Calculated properties

hydroxylated monoclinic ZrO$_{2}$ ($\bar{1}$11) facet with 4.5 μ-OH groups per nm², surface Zr atom (bonded to 6 O, and to Cl of the adsorbate; 1.5 Å below the adsorbate-free surface's top heavy atom) beside reacted SiH2Cl2 (split into SiH2 (on O) and 2 × Cl (on Zr)), 0.75 nm⁻² coverage by PBEsol ΔSCF on r²SCAN+rVV10 geometries (remark: its lab check passed, but had no case like this; other products may be lower; less sure for a transition metal in a compound) => Zr 3d5/2 binding energy shift relative to the substrate peak -0.21 eV
(101)-oriented α-cristobalite SiO$_{2}$ with 4.9 × 10¹⁴ surface F atoms/cm², Zr atom (bonded to 4 Cl, and to F of the surface) of intact adsorbed ZrCl4, 0.61 nm⁻² coverage by PBEsol ΔSCF on r²SCAN+rVV10 geometries (remark: not checked against measurements; less sure for a transition metal in a compound) => Zr 3d5/2 CLS relative to Zr coordinated to 4 Cl in an isolated ZrCl$_{4}$ molecule -0.63 eV